- amorphous HfO2 film on amorphous In3GaZn2O8, Hf atom (bonded to 5 O at 1.93 to 2.13 Å; 2.1 Å from the defect's centre; 1.5 Å into the amorphous HfO2 from the interface) at an O vacancy (charge 0; 0.5 Å into the amorphous In3GaZn2O8 from the interface) in a stack: HSE06 ΔSCF (remark: atoms' shifts narrowly missed their lab check; one small model of the interface; the frozen core made Hf's shifts 21% too large in test molecules) Hf 4f CLS vs. mean BE inside defect-free a-HfO2 -0.21 eV
- amorphous HfO2 film on amorphous SiO2, Hf atom (bonded to 6 O at 1.92 to 2.58 Å; 2.2 Å from the defect's centre; 4.7 Å into the amorphous HfO2 from the other interface) at an O vacancy (charge +2; 5.5 Å into the amorphous HfO2 from the interface) in a stack: PBEsol ΔSCF on HSE06 geometries (remark: atoms' shifts narrowly missed their lab check; one small model of the interface; the frozen core made Hf's shifts 21% too large in test molecules) defect-induced shift in the Hf 4f binding energy of the same atom 0.56 eV, initial-state contribution to the Hf 4f core-level shift relative to the same atom without the defect 0.58 eV, final-state component of the Hf 4f CLS vs. the same atom in the defect-free cell -0.02 eV
- (110) silicon with HfO2 over an interlayer of SiO2, Hf atom (bonded to 7 O at 2.04 to 2.67 Å; 3.4 Å from the defect's centre; 2.3 Å into the amorphous HfO2 from the SiO2/HfO2 interface nearest the channel's upper face) at an O vacancy (charge +2; 3.5 Å into the amorphous HfO2 from the SiO2/HfO2 interface nearest the channel's upper face) in a stack: r²SCAN ΔSCF on HSE06 geometries (remark: atoms' shifts narrowly missed their lab check; one small model of the interface; includes a wider rearrangement of the stack; atoms move off their sites; the defect has rebonded away from its first site; a final state kept from drawing electrons into an empty level; the frozen core made Hf's shifts 21% too large in test molecules) Hf 4f CLS vs. mean BE inside defect-free a-HfO2 1.22 eV
- monoclinic HfO2 in P21/c, F on O's site next to Ti on Hf's site, charge +1, on the O site with 3 Hf at 2.04 to 2.14 Å, atom: Hf with 6 O at 2.03 to 2.21 Å and 1 F at 2.18 Å, 2.2 Å from the defect: r²SCAN ΔSCF (remark: such values missed their lab check, which had only other elements; the frozen core may make Hf's shifts 10 to 20% too large) Hf 4f BE shift vs. pristine crystal 0.51 eV, initial-state contribution to the Hf 4f core-level shift relative to the perfect crystal 0.48 eV, final-state relaxation contribution to the Hf 4f BE shift from the perfect-lattice value 0.03 eV